Calculated properties

We ran r2SCAN+rVV10 on BaPt2SnBi (P21/m) and found that its stiffness coefficient c22 is 135 GPa.

We ran r2SCAN meta-GGA on La3MgC4 (C2/m, No. 12) and found that its stiffness coefficient c46 is -1.1 GPa.

We ran r2SCAN+U on Ca2CoRuO6 (P-1) and found that its stiffness coefficient c44 is 57.1 GPa, its stiffness coefficient c55 is 91.7 GPa, its stiffness coefficient c66 is 79.7 GPa, its stiffness coefficient c14 is -5.8 GPa, its stiffness coefficient c15 is 15.4 GPa and its stiffness coefficient c16 is 5.2 GPa.

When BiNb6S8 (P-3, No. 147) is calculated with r2SCAN meta-GGA, the stiffness coefficient c14 is 8.9 GPa.